DFT results

formula	space group	theory	lowest q = 0 optical phonon frequency ν_opt (minus sign if imaginary) [1/cm]	average high-frequency dielectric constant
GaSc4N5	I4/m	DFT (PBEsol)	102.0	10.68